Computed values

At the DFT-LDA level, Al₂Cu₃Ru₃ (R3̄m) shows a net moment of 0.19 μB/atom.
At the AM05 level, VCuSSe (Pmm2) (+1% (001) biaxial strain, out-of-plane dimension fixed) shows a net moment of 0.50 μB/atom.
According to GGA-PBE, Ni2AlFe (P4/mmm) (+3% uniaxial strain along [001], other dimensions held) has a net moment of 0.85 μB/atom.
At the GGA-PBEsol level, Pt₂FeCrP₂ (P6̄2m) shows a net moment of 0.78 μB/atom.
At the vdW-DF level, NiBaF₄ (Cmc2₁) (+0.75% strain applied along the [100] axis) shows a net moment of 0.33 μB/atom.
At the revTPSS level, Cr4AlSnC2 (P-6m2) (-1.2% biaxial strain in the (0001) plane) shows a net moment of 0.39 μB/atom.
According to RPBE+U, Cu₂SrB₂O₆ (I4/mcm) (biaxially strained by +3% in the (100) plane) (remark: not the ground state; doubtful) has a net moment of 0.18 μB/atom.
According to GGA-PBE, L11 PtCo (R3̄m) has a net moment of 1.07 μB/atom. In experiments on PtCo (tetragonal, P4/mmm), the saturation moment per atom is 1.18 μB (low temperature).
At the GGA-PBEsol level, MoReLi₁₂N₈ (P4̄m2) shows a net moment of 0.05 μB/atom.
At the PBE+D3(BJ) level, VWSe4 (P-6m2) shows a net moment of 0.14 μB/atom.
At the GGA-PBE level, MnAgAsS₃ (Cc) (remark: not the ground state) shows a net moment of 0.83 μB/atom.
At the GGA-PBEsol level, CrMnSTe (P3m1) shows a net moment of 0.23 μB/atom.
According to PBE+D3(BJ), SnVS₄ (P2/m) (biaxially strained by -1.5% in the (100) plane) (remark: not the ground state) has a net moment of 0.00 μB/atom.
According to r2SCAN meta-GGA, Mn2CoPt (P4/mmm) has a net moment of 2.28 μB/atom.
According to GGA-PBE, MnCuSb (I4̄m2) (+2% [110] uniaxial strain, lateral dimensions fixed) has a net moment of 0.00 μB/atom.
According to GGA-PBEsol, CrNaO₂ (C2/m) (biaxially strained by +1.5% in the (001) plane) has a net moment of 0.00 μB/atom.